compound	space group	functional	remark	formation energy from the elements [eV/atom]	lab value
tetragonal Lu₂GeTe	I4̄2d, #122	DFT-HSE06	-	-0.7	-
trigonal Rh₂SrO₆	P3̄1m, #162	DFT-PBEsol	doubtful	-1.3	-
Mg2HgZnSe3S	Cm	DFT-PBEsol	-	-0.8	-
trigonal Zn₂YBaGe₂	P3̄m1, #164	DFT-PBEsol	-	-0.6	-
orthorhombic GaAl₅Hf₂	C222, #21	DFT (LDA)	doubtful: it includes the strain energy of another functional's geometry	-0.4	-
monoclinic Ni₃Pt₅Co₂	C2/m, #12	OFR2	doubtful: it includes the strain energy of another functional's geometry	-0.1	-
tetragonal Al₂Ru₅Ta₂Ti	P4/mmm, #123	DFT-PBEsol	-	-0.6	-
Sr2Ag2ZrS5	C2/m	DFT (LDA)	doubtful: it includes the strain energy of another functional's geometry	-1.4	-
orthorhombic Ga₂CuAsSe₂	Cmc2₁, #36	DFT-PBEsol	-	-0.3	-
rhombohedral Sn₂GaNiO₆	R3, #146	DFT-r2SCAN	-	-1.6	-
tetragonal Pt₂Nb	I4/mmm, #139	rVV10	doubtful: it includes the strain energy of another functional's geometry	-0.6	-
tetragonal CuAg₃	P4/nmm, #129	mBEEF	doubtful: it includes the strain energy of another functional's geometry	0.0	-
rhombohedral In₂Ir₃Zr₂	R3̄m, #166	SevenNet-0 (machine-learned potential)	-	-0.6	-
tetragonal Ni₅Pt₂Rh	I4/mmm, #139	r2SCAN+rVV10	-	-0.1	-
orthorhombic Ir₂Sr₂Si₅Ge	Amm2, #38	DFT-PBEsol	-	-0.7	-
Ba2ZnBi2	Cmc21	PET-OMat-S (machine-learned potential)	-	-0.7	-
β-TeO₃	-	SevenNet-l3i5 (machine-learned potential)	-	-0.8	formation enthalpy -348 kJ/mol (298 K)
perovskite YLaO₃	-	r2SCAN+D3(BJ)-ATM	-	-3.8	-
cubic SnBe₃Ru₈Cr₄	Pm3̄m, #221	MACE-MPA-0 (machine-learned potential)	-	-0.1	-
Hg2Zn3Se3Te2	Cm	DFT-HSE06	-	-0.6	-
monoclinic In₂Sr₃As₄	C2/m, #12	DFT-r2SCAN	-	-1.0	-
monoclinic Ti₂GaAl₃O₁₀	Cm, #8	DFT-PBEsol	-	-2.9	-
orthorhombic TaAgS₃	Cmcm, #63	DFT-PBEsol	-	-0.7	-
tetragonal Ga₂InSc₄N₇	I4mm, #107	LAK	doubtful: it includes the strain energy of another functional's geometry	-1.2	-